Relaxed structures from a DFT study of randomly placed Mg atoms on Al sites in CuAl2 (I4/mcm); 11.9 per 100 lattice sites, or 18% of the Al sites

They can include metastable forms, forms that only their symmetry keeps from distorting, and reference structures, such as a clean host or a free molecule. Many lattices were held, and may come from another functional. Learned potentials proposed many of the starting structures, and made any amorphous part.

A periodic cell (115 Al, 70 Cu and 25 Mg atoms), relaxed in PBEsol with the lattice free:
210
Lattice="-12.1196 -5.9867 4.766 -6.1527 12.136 -4.794 -3.0473 -9.1719 -12.1915" pbc="T T T"
Cu -9.15 2.943 -15.76
Mg -8.247 -1.007 -14.547
Al -10.268 1.015 -14.535
Cu -12.228 -0.027 -13.367
Cu -9.195 -3.106 -13.336
Cu -9.127 2.906 -13.348
Mg -4.006 -7.019 -12.203
Mg -14.352 -5.192 -12.235
Al -11.286 -4.058 -12.159
Al -5.165 -4.064 -12.16
Mg -17.351 -3.954 -12.214
Al -13.192 -2.066 -12.18
Al -19.397 -1.917 -12.215
Al -10.131 -0.986 -12.186
Mg -16.143 -0.877 -12.189
Al -8.185 -5.147 -12.145
Al -7.096 -2.151 -12.126
Al -8.165 0.902 -12.111
Al -14.101 1.18 -12.082
Al -11.213 2.094 -12.113
Mg -10.069 5.124 -12.111
Cu -9.188 -9.145 -10.997
Cu -12.144 -6.157 -10.98
Cu -18.208 -6.12 -10.998
Cu -6.14 -6.023 -10.952
Cu -9.152 -3.084 -10.953
Cu -15.209 -3.004 -10.961
Cu -12.169 0.063 -10.959
Cu -6.133 -0.089 -10.924
Cu -9.145 2.943 -10.901
Al -7.202 -10.28 -9.851
Mg -13.053 -9.967 -9.851
Al -10.102 -11.21 -9.85
Al -17.354 -8.186 -9.776
Al -14.25 -7.066 -9.806
Al -8.151 -6.998 -9.753
Al -16.144 -5.123 -9.798
Al -10.116 -5.106 -9.75
Al -13.264 -4.171 -9.792
Al -19.179 -4.031 -9.758
Mg -11.285 -2.116 -9.757
Al -14.23 -0.937 -9.764
Al -7.024 2.047 -9.754
Mg -5.179 -8.22 -9.718
Al -10.972 -7.994 -9.728
Al -4.052 -5.137 -9.729
Al -7.102 -4.025 -9.748
Al -5.169 -2.148 -9.684
Al -17.288 -2.048 -9.74
Al -8.19 -1.039 -9.733
Al -10.111 0.934 -9.727
Al -16.152 0.999 -9.714
Al -13.129 2.152 -9.669
Al -11.208 4.041 -9.669
Al -8.195 5.137 -9.709
Cu -12.162 -12.153 -8.626
Cu -15.253 -9.091 -8.594
Cu -8.985 -9.057 -8.564
Cu -18.205 -6.075 -8.585
Cu -12.125 -6.102 -8.55
Cu -15.196 -2.991 -8.568
Cu -18.233 0.082 -8.575
Cu -6.13 -6.008 -8.518
Cu -9.102 -3.125 -8.522
Cu -6.115 -0.071 -8.538
Cu -12.257 0.092 -8.536
Cu -9.152 3.047 -8.525
Cu -15.219 3.071 -8.498
Cu -6.138 6.049 -8.474
Al -14.067 -11.005 -7.361
Mg -11.138 -10.006 -7.366
Al -13.235 -8.054 -7.365
Al -16.333 -7.182 -7.365
Al -17.141 -4.14 -7.39
Mg -19.145 -2.074 -7.359
Al -13.136 -2.052 -7.363
Al -16.214 -0.947 -7.36
Mg -10.04 -0.884 -7.364
Al -8.017 1.102 -7.373
Al -6.967 -8.07 -7.268
Al -10.016 -7.024 -7.306
Mg -14.295 -5.19 -7.344
Al -8.129 -5.105 -7.288
Al -11.187 -4.022 -7.341
Al -5.096 -4.002 -7.307
Al -7.065 -2.117 -7.331
Al -4.065 -0.997 -7.331
Al -14.309 0.992 -7.346
Al -17.296 2.142 -7.35
Al -11.227 2.115 -7.34
Mg -5.196 2.071 -7.296
Al -13.157 4.057 -7.303
Al -7.219 4.112 -7.284
Al -10.153 5.107 -7.308
Al -8.241 7.008 -7.289
Al -7.089 10.045 -7.26
Cu -15.219 -9.078 -6.151
Cu -15.289 -2.994 -6.16
Cu -12.17 -12.134 -6.148
Cu -9.012 -9.018 -6.105
Cu -12.075 -6.143 -6.136
Cu -6.052 -6.018 -6.09
Cu -9.066 -3.079 -6.107
Cu -3.066 -2.999 -6.111
Cu -6.116 -0.086 -6.098
Cu -18.204 0.079 -6.133
Cu -12.208 0.136 -6.127
Cu -9.165 3.021 -6.103
Cu -15.226 3.123 -6.112
Cu -12.225 6.13 -6.084
Cu -6.177 6.07 -6.068
Cu -9.165 9.077 -6.069
Al -14.231 -13.064 -4.973
Al -13.077 -9.989 -4.985
Al -11.117 -8.131 -4.906
Al -14.192 -7.003 -4.912
Al -8.103 -6.973 -4.882
Al -16.132 -5.102 -4.925
Al -10.084 -5.091 -4.908
Al -3.976 -5.066 -4.89
Mg -13.17 -4.031 -4.922
Al -7.039 -3.996 -4.881
Al -5.106 -2.095 -4.901
Al -17.26 -1.987 -4.924
Mg -11.166 -1.975 -4.937
Al -8.187 -0.986 -4.898
Al -2.056 -0.984 -4.857
Mg -14.307 -0.894 -4.926
Al -3.996 0.921 -4.884
Al -10.128 0.98 -4.881
Al -16.304 1.176 -4.889
Al -7.199 1.923 -4.88
Al -13.329 1.986 -4.887
Mg -19.168 2.238 -4.893
Mg -11.288 3.986 -4.873
Al -14.238 5.146 -4.87
Al -10.159 7.037 -4.865
Mg -5.183 3.948 -4.843
Al -8.244 5.103 -4.84
Al -7.263 7.982 -4.827
Cu -15.164 -9.047 -3.764
Cu -12.12 -6.093 -3.699
Cu -6.048 -6.025 -3.69
Cu -9.087 -3.05 -3.68
Cu -15.22 -3.007 -3.71
Cu -3.053 -3.01 -3.672
Cu -6.083 -0.073 -3.704
Cu -12.194 0.101 -3.654
Cu -9.179 3.021 -3.671
Cu -15.202 3.109 -3.665
Cu -3.03 2.998 -3.627
Cu -12.207 6.136 -3.639
Cu -6.168 6.087 -3.624
Cu -9.167 9.053 -3.607
Al -14.016 -10.961 -2.575
Al -13.1 -8.091 -2.537
Al -10.04 -6.983 -2.541
Al -14.243 -5.092 -2.455
Al -8.133 -5.088 -2.518
Al -11.193 -3.998 -2.493
Al -5.106 -3.976 -2.501
Al -13.134 -2.051 -2.47
Al -7.076 -2.082 -2.471
Al -4.005 -0.965 -2.498
Al -16.203 -0.947 -2.521
Al -14.314 0.965 -2.489
Al -2.076 0.969 -2.463
Al -5.018 1.903 -2.488
Al -17.31 2.139 -2.479
Al -13.141 4.037 -2.462
Al -16.167 5.17 -2.453
Al -10.283 -1.106 -2.413
Mg -8.251 0.887 -2.435
Al -11.214 2.085 -2.436
Mg -7.055 3.93 -2.402
Al -10.069 5.133 -2.439
Al -4.126 5.111 -2.393
Al -14.278 7.083 -2.408
Al -11.238 8.173 -2.441
Al -8.167 7.045 -2.348
Cu -12.119 -6.039 -1.295
Cu -15.139 -2.999 -1.295
Cu -9.176 -3.046 -1.268
Cu -6.107 -0.03 -1.265
Cu -15.227 3.012 -1.28
Cu -12.142 6.157 -1.252
Cu -12.227 0.005 -1.25
Cu -9.174 3.027 -1.2
Cu -3.105 3.109 -1.222
Al -10.968 -7.917 -0.07
Al -10.061 -5.088 -0.051
Al -7.23 -4.129 -0.073
Al -13.127 -3.984 -0.1
Mg -5.191 -2.159 -0.081
Al -8.175 -0.967 -0.07
Al -14.284 -0.945 -0.063
Al -16.221 0.991 -0.086
Al -13.341 1.937 -0.059
Mg -17.315 4.004 -0.051
Al -11.236 -2.047 0.004
Al -1.927 -1.112 -0.042
Mg -3.972 0.922 -0.001
Al -10.139 0.987 -0.04
Al -7.026 2.069 -0.035
Cu -12.116 -5.986 1.135
Cu -9.127 -3.026 1.149
Cu -12.235 0.069 1.168
Al -11.194 -3.889 2.325
Al -13.144 -1.965 2.358
Cu -12.123 -5.987 3.525

A periodic cell (115 Al, 70 Cu and 25 Mg atoms), relaxed in PBEsol with the lattice free:
210
Lattice="-3.0451 -3.1132 -12.1118 -3.0126 -15.2373 2.334 -15.1527 3.0784 2.4135" pbc="T T T"
Cu -6.078 -6.171 -10.919
Cu -9.079 -3.156 -10.915
Cu -3.059 -3.175 -10.88
Al -7.136 -16.484 -9.783
Mg -5.168 -14.398 -9.765
Al -8.123 -13.264 -9.766
Al -10.018 -11.287 -9.696
Al -7.033 -10.157 -9.71
Mg -11.209 -8.286 -9.689
Al -5.125 -8.198 -9.744
Al -8.142 -7.142 -9.733
Al -10.071 -5.241 -9.718
Al -3.972 -5.24 -9.704
Al -13.257 -4.18 -9.741
Al -7.017 -4.109 -9.715
Mg -11.228 -2.195 -9.674
Al -5.086 -2.18 -9.66
Al -14.101 -1.135 -9.682
Cu -9.014 -15.322 -8.555
Cu -12.066 -12.21 -8.553
Cu -15.115 -9.116 -8.572
Cu -18.246 -6.063 -8.555
Cu -6.134 -12.251 -8.524
Cu -9.054 -9.213 -8.485
Cu -12.163 -6.124 -8.484
Cu -6.08 -6.146 -8.508
Cu -9.067 -3.215 -8.513
Cu -15.201 -3.104 -8.504
Cu -2.992 -3.12 -8.486
Al -11.174 -16.276 -7.366
Mg -19.131 -14.354 -7.356
Al -16.283 -13.317 -7.351
Al -9.983 -13.204 -7.4
Al -13.079 -14.277 -7.325
Al -7.006 -14.346 -7.348
Mg -14.252 -11.288 -7.315
Al -8.142 -11.266 -7.316
Al -11.16 -10.15 -7.324
Mg -17.277 -10.075 -7.304
Mg -5.202 -10.097 -7.28
Al -13.097 -8.207 -7.287
Al -19.308 -8.028 -7.338
Al -7.182 -8.04 -7.251
Al -10.05 -7.103 -7.278
Al -4.017 -7.078 -7.313
Mg -16.072 -6.996 -7.304
Al -8.12 -5.167 -7.275
Al -11.043 -4.164 -7.263
Al -4.919 -4.224 -7.308
Al -17.228 -4.053 -7.328
Mg -6.956 -2.199 -7.276
Al -16.115 -1.039 -7.284
Mg -10.066 -1.039 -7.257
Al -14.058 -4.986 -7.224
Mg -13.059 -2.111 -7.207
Cu -8.996 -15.312 -6.176
Cu -15.179 -15.165 -6.133
Cu -6.138 -12.337 -6.099
Cu -18.164 -12.238 -6.08
Cu -12.072 -12.182 -6.144
Cu -9.121 -9.182 -6.078
Cu -15.087 -9.148 -6.088
Cu -12.107 -6.132 -6.079
Cu -6.086 -6.065 -6.067
Cu -18.25 -6.012 -6.114
Cu -15.211 -3.061 -6.061
Cu -2.999 -3.105 -6.06
Cu -9.094 -3.149 -6.043
Cu -12.138 0.074 -6.02
Al -6.968 -16.302 -4.957
Al -17.233 -14.308 -4.865
Mg -11.046 -14.244 -4.934
Al -8.136 -13.252 -4.942
Al -20.248 -13.211 -4.893
Al -14.123 -13.176 -4.912
Al -10.036 -11.253 -4.927
Mg -3.967 -11.291 -4.863
Al -16.057 -11.231 -4.879
Al -7.135 -10.32 -4.922
Al -19.284 -10.243 -4.861
Al -13.045 -10.094 -4.917
Mg -17.285 -8.201 -4.878
Al -11.127 -8.169 -4.867
Mg -5.165 -8.229 -4.852
Al -14.206 -7.065 -4.881
Al -10.042 -5.196 -4.86
Al -16.148 -5.117 -4.893
Al -17.233 -2.095 -4.859
Al -5.041 -2.122 -4.857
Al -8.125 -0.961 -4.896
Al -5.099 -14.334 -4.847
Al -8.137 -7.08 -4.827
Al -3.983 -5.166 -4.835
Al -13.098 -4.029 -4.83
Al -7.011 -4.013 -4.837
Al -11.201 -2.1 -4.827
Al -14.255 -0.919 -4.845
Al -16.139 0.99 -4.823
Cu -8.947 -15.317 -3.727
Cu -6.097 -12.273 -3.671
Cu -18.162 -12.217 -3.693
Cu -12.14 -12.106 -3.72
Cu -9.06 -9.162 -3.677
Cu -15.092 -9.133 -3.68
Cu -2.995 -9.139 -3.651
Cu -12.152 -6.123 -3.689
Cu -18.136 -6.002 -3.678
Cu -15.208 -3.079 -3.675
Cu -9.116 -3.077 -3.675
Cu -2.954 -3.057 -3.665
Cu -6.114 -6.091 -3.641
Cu -12.1 0.069 -3.644
Al -5.053 -16.246 -2.507
Al -6.969 -14.315 -2.491
Al -13.039 -14.222 -2.513
Al -3.96 -13.192 -2.496
Al -16.094 -13.124 -2.502
Mg -9.918 -13.067 -2.511
Al -14.173 -11.165 -2.5
Al -17.093 -10.224 -2.488
Al -11.135 -10.094 -2.517
Al -13.08 -8.175 -2.47
Al -16.127 -7.051 -2.46
Al -10.059 -7.07 -2.499
Al -14.222 -5.118 -2.467
Al -11.081 -4.156 -2.503
Al -17.247 -4.015 -2.451
Al -7.201 -1.929 -2.495
Al -10.173 -1.086 -2.456
Al -16.086 -0.998 -2.47
Al -3.954 -1.012 -2.46
Al -7.928 -11.049 -2.407
Al -5.094 -10.109 -2.442
Al -6.997 -8.174 -2.448
Al -4.003 -7.014 -2.439
Al -8.124 -5.125 -2.437
Al -2.061 -5.096 -2.443
Mg -5.152 -3.935 -2.441
Mg -13.08 -2.093 -2.449
Al -14.173 0.976 -2.416
Cu -8.994 -15.3 -1.33
Cu -18.159 -12.203 -1.282
Cu -5.983 -12.202 -1.278
Cu -12.156 -12.091 -1.311
Cu -15.15 -9.117 -1.275
Cu -9.081 -9.105 -1.275
Cu -3.08 -9.075 -1.264
Cu -12.176 -6.127 -1.289
Cu -15.211 -3.066 -1.252
Cu -9.123 -3.068 -1.256
Cu -6.031 -0.036 -1.256
Cu -6.065 -6.087 -1.214
Cu -2.995 -3.036 -1.233
Cu -12.107 0.043 -1.22
Mg -11.203 -14.289 -0.162
Al -5.077 -14.301 -0.124
Al -8.095 -13.174 -0.129
Al -14.174 -13.12 -0.126
Al -16.094 -11.202 -0.069
Al -10.026 -11.234 -0.117
Al -3.95 -11.156 -0.079
Al -13.095 -10.085 -0.082
Al -6.923 -10.073 -0.05
Al -11.177 -8.167 -0.118
Al -17.233 -8.142 -0.066
Al -14.24 -7.031 -0.119
Al -2.077 -7.039 -0.091
Al -13.096 -4.02 -0.111
Al -0.958 -3.999 -0.057
Al -5.082 -8.115 -0.022
Al -7.945 -7.194 -0.008
Mg -10.006 -5.223 -0.045
Al -16.134 -5.08 -0.045
Al -3.968 -5.11 -0.011
Al -7.052 -3.984 -0.027
Al -11.196 -2.106 -0.027
Al -5.075 -2.054 -0.023
Al -1.92 -1.133 -0.011
Al -14.214 -0.948 -0.036
Mg -8.22 -0.931 -0.013
Al -16.081 0.979 -0.047
Al -10.186 1.126 -0.024
Cu -18.145 -12.159 1.117
Cu -12.147 -12.158 1.107
Cu -5.962 -12.189 1.099
Cu -15.142 -9.144 1.114
Cu -9.038 -9.139 1.106
Cu -12.184 -6.069 1.122
Cu -15.156 -2.993 1.141
Cu -3.085 -9.058 1.167
Cu -5.993 -6.087 1.198
Cu -9.137 -3.033 1.196
Cu -12.171 0.009 1.178
Mg -6.948 -14.324 2.311
Al -10.148 -13.294 2.313
Al -16.103 -13.154 2.321
Mg -8.127 -11.282 2.334
Al -14.187 -11.211 2.308
Al -17.223 -10.059 2.288
Mg -11.181 -10.062 2.317
Al -13.196 -8.016 2.315
Al -10.178 -7.2 2.286
Mg -16.086 -6.956 2.327
Al -14.075 -4.929 2.334
Al -11.181 -3.964 2.356
Al -13.126 -2.02 2.367
Al -14.185 1.006 2.41
Cu -18.174 -12.208 3.51
Cu -15.104 -9.154 3.527
Cu -12.128 -12.162 3.551

A periodic cell (115 Al, 70 Cu and 25 Mg atoms), relaxed in PBEsol with the lattice free:
210
Lattice="12.1381 -6.0656 0.0091 -3.0548 -9.1574 12.1597 -3.0349 -9.0808 -12.0979" pbc="T T T"
Cu -2.984 -9.121 -10.873
Al 7.005 -14.223 -9.682
Al 4.036 -13.102 -9.669
Al 2.104 -11.195 -9.735
Al -0.94 -10.06 -9.706
Cu 3.015 -15.109 -8.459
Cu 9.015 -15.14 -8.48
Cu 0.01 -12.245 -8.489
Cu 6.077 -12.172 -8.453
Cu 3.013 -9.048 -8.474
Al 5.084 -14.215 -7.253
Al 8.152 -13.07 -7.288
Mg -2.05 -11.171 -7.277
Al 3.94 -11.151 -7.253
Mg 1.001 -10.167 -7.257
Al 6.964 -10.029 -7.289
Mg -0.995 -8.1 -7.306
Al 7.011 -16.184 -7.239
Al -1.027 -14.229 -7.228
Al 2.027 -13.104 -7.244
Cu 2.949 -15.153 -6.055
Cu 5.953 -12.098 -6.07
Cu 5.986 -18.271 -6.015
Cu 9.031 -15.226 -6.032
Cu -0.015 -12.229 -6.007
Cu 3.047 -9.078 -6.033
Cu 0.087 -6 -6.034
Al 3.983 -13.118 -4.875
Mg 8.056 -11.121 -4.879
Al 6.985 -20.317 -4.758
Al 8.069 -17.259 -4.807
Al 2.032 -17.218 -4.818
Al -1.038 -16.153 -4.8
Mg 5.015 -16.185 -4.784
Al 0.907 -14.237 -4.832
Mg 7.039 -14.126 -4.809
Al -2.134 -13.131 -4.85
Al 2.072 -11.244 -4.806
Al -0.972 -10.083 -4.804
Al 5.049 -10.075 -4.84
Al 7.022 -8.195 -4.831
Al 0.951 -8.13 -4.839
Mg -2.024 -7.06 -4.832
Al 4 -7.054 -4.846
Al -0.952 -4.004 -4.836
Cu 6.018 -18.293 -3.568
Cu -3.109 -15.195 -3.587
Cu 2.964 -15.116 -3.615
Cu -0.075 -12.19 -3.61
Cu 5.993 -12.049 -3.588
Cu -2.989 -9.157 -3.59
Cu 3 -9.133 -3.631
Cu 9.187 -9.108 -3.622
Cu 0.063 -6.043 -3.603
Al 5.092 -20.307 -2.37
Al 1.974 -19.205 -2.369
Al -2.116 -17.265 -2.394
Al -5.131 -16.188 -2.385
Mg 0.853 -16.042 -2.399
Al -1.24 -14.05 -2.391
Al 4.971 -14.021 -2.433
Al -4.05 -13.083 -2.4
Al 2.034 -13.07 -2.428
Al -2.09 -11.183 -2.366
Al 10.126 -11.163 -2.388
Al 3.96 -11.141 -2.387
Mg 0.894 -10.089 -2.371
Mg 5.162 -8.209 -2.395
Al 11.199 -8.129 -2.416
Al 1.949 -7.22 -2.38
Mg 8.232 -6.991 -2.39
Mg 3.963 -5.171 -2.415
Al 0.973 -4.005 -2.406
Al 3.924 -17.272 -2.347
Mg 6.974 -16.099 -2.341
Al 8.159 -13.102 -2.333
Al 7.241 -10.186 -2.328
Al -1.067 -8.007 -2.34
Cu -0.085 -18.254 -1.156
Cu -3.15 -15.164 -1.157
Cu 3.109 -15.103 -1.193
Cu 6.089 -12.12 -1.178
Cu -2.992 -9.106 -1.152
Cu 9.2 -9.144 -1.172
Cu 0.013 -6.06 -1.177
Cu 2.961 -3.033 -1.182
Cu 3.038 -21.212 -1.132
Cu 6.017 -18.231 -1.139
Cu -0.052 -12.216 -1.149
Cu 3.026 -9.142 -1.146
Cu 6.096 -6.099 -1.137
Mg 2.089 -17.276 0.032
Al 5.131 -16.108 0.04
Al 7.071 -14.206 0.05
Al 4.034 -13.084 0.048
Al 5.088 -10.089 0.042
Al 7.035 -8.194 0.045
Al 10.152 -7.06 0.029
Al 3.974 -7.029 0.036
Al 2.056 -5.1 0.029
Al -0.923 -4.017 0.036
Al 5.107 -3.993 0.042
Al 0.975 -2.071 0.014
Mg 5.181 -22.185 0.105
Al 0.938 -20.282 0.057
Al 7.15 -20.103 0.109
Al 4.11 -19.306 0.107
Al -2.148 -19.174 0.107
Al -4.031 -17.216 0.076
Al 8.145 -17.238 0.075
Mg -0.972 -16.086 0.068
Al 1.141 -14.106 0.068
Al -2.108 -13.108 0.112
Al 2.083 -11.218 0.078
Al 8.189 -11.211 0.057
Al -0.976 -10.12 0.069
Al 0.932 -8.184 0.053
Al -2.062 -7.055 0.085
Al 8.215 -5.136 0.072
Cu 6.071 -12.182 1.222
Cu 3.012 -9.115 1.245
Cu 9.154 -9.091 1.219
Cu 0.013 -6.096 1.227
Cu 6.084 -6.072 1.231
Cu 3.038 -3.049 1.219
Cu 3.006 -21.305 1.278
Cu -0.093 -18.264 1.277
Cu 6.098 -18.182 1.284
Cu -3.08 -15.148 1.296
Cu 3.092 -15.135 1.252
Cu 0.009 -12.173 1.265
Cu -3.021 -9.124 1.258
Al 4.098 -17.156 2.398
Al 5.135 -14.228 2.423
Al 8.146 -13.115 2.437
Al 4.014 -11.182 2.426
Al 10.051 -11.193 2.38
Al 0.948 -10.092 2.426
Mg 6.975 -10.019 2.417
Al -0.955 -8.177 2.426
Al 11.186 -8.155 2.422
Al 8.135 -7.057 2.403
Al 2.052 -7.049 2.427
Al 4.004 -5.136 2.405
Al 0.958 -4.052 2.421
Al 5.066 -20.309 2.511
Mg 2.087 -19.166 2.486
Al -2.115 -17.254 2.485
Al 0.949 -16.179 2.479
Al 7.068 -16.162 2.453
Al -5.14 -16.132 2.462
Al -0.939 -14.241 2.454
Al -3.993 -13.088 2.509
Al 2.098 -13.11 2.479
Al -2.042 -11.196 2.463
Al 4.954 -8.006 2.459
Cu 6.092 -12.179 3.643
Cu 9.094 -9.105 3.642
Cu -0.003 -6.171 3.632
Cu 6.015 -18.268 3.683
Cu 3.004 -15.223 3.652
Cu -3.018 -15.15 3.687
Cu 0.032 -12.179 3.671
Cu -2.965 -9.12 3.658
Cu 2.968 -9.082 3.653
Al 7.133 -8.005 4.797
Al 7.052 -20.289 4.9
Al 2.004 -17.259 4.886
Mg 8.206 -17.336 4.899
Al 4.92 -16.322 4.903
Al -0.978 -16.184 4.922
Al 0.984 -14.261 4.866
Mg 6.992 -14.316 4.883
Al -1.883 -13.267 4.903
Mg 3.952 -13.073 4.893
Al 8.122 -11.247 4.885
Al 1.916 -11.015 4.888
Al -0.977 -10.14 4.894
Mg 5.123 -10.039 4.892
Al 0.917 -8.184 4.869
Al -2.06 -7.097 4.875
Al 3.948 -7.045 4.88
Mg -1.056 -4.131 4.862
Cu 6.03 -18.226 6.106
Cu 2.991 -15.254 6.103
Cu 0.035 -12.184 6.107
Cu 6.099 -12.159 6.134
Cu -2.969 -9.14 6.115
Cu 2.971 -9.088 6.1
Cu -0.014 -6.168 6.09
Al 7.071 -16.192 7.341
Al -0.945 -14.256 7.338
Al 5.144 -14.289 7.294
Al 2.065 -13.157 7.298
Al 8.147 -13.146 7.3
Al -2.094 -11.229 7.304
Al 3.98 -11.197 7.312
Al 0.884 -10.069 7.305
Al 6.993 -10.088 7.345
Al -0.99 -8.163 7.323
Cu 3.049 -15.261 8.488
Cu -0.102 -12.182 8.502
Cu 6.08 -12.126 8.524
Cu -3.026 -9.159 8.525
Cu 2.993 -9.133 8.491
Al 7.182 -14.074 9.717
Mg 1.966 -11.209 9.724
Al -0.991 -10.147 9.738
Mg 4.037 -13.214 9.756
Cu -3.011 -9.188 10.948
